* HfSnSeS3, sheet, -1.6% uniaxial strain in its plane, at right angles to a shortest lattice vector: revPBE ionization energy 6.26 eV
* molybdenum disulphide, atomically thin sheet: HSE06@PBE ionization energy 6.06 eV
* indium monotelluride, atomically thin sheet: DFT-PBEsol ionization energy 5.47 eV
* VReS4, sheet: BLYP ionization energy 5.38 eV
* molybdenum diselenide, atomically thin sheet, +1.5% biaxial strain in its plane: HSE06@PBE ionization energy 5.49 eV
* MoSSe, sheet, +1% biaxial strain in its plane: DFT-r2SCAN (remark: doubtful) ionization energy 6.11 eV
* AlIn4GaTe3Se3, two-dimensional crystal, biaxial strain ε∥ = +0.75%: DFT-PBEsol (remark: doubtful) ionization energy 5.52 eV
* GeSb$_4$SnTe$_8$, atomically thin sheet: DFT-r2SCAN ionization energy 4.69 eV
* BiS$_3$Sb, atomically thin sheet, on the lattice of BiSbSe3: LAK (remark: doubtful) ionization energy 6.52 eV
* GeSSe, atomically thin sheet: DFT-HSE06 (remark: doubtful) ionization energy 6.52 eV
* Sb$_2$SnTe$_4$, atomically thin sheet, +1.5% biaxial strain in its plane: DFT-PBEsol ionization energy 5.01 eV
* GaTe, sheet: WC ionization energy 5.27 eV
* PbSe, sheet: DFT-HSE06 ionization energy 4.68 eV
* germanium monoselenide, atomically thin sheet, +2% uniaxial strain in its plane, at right angles to a shortest lattice vector, other dimensions held: DFT (LDA) ionization energy 4.55 eV
* arsenic, atomically thin sheet: DFT-PBE ionization energy 4.62 eV
* cadmium(II) iodide, atomically thin sheet: DFT-PBEsol ionization energy 6.29 eV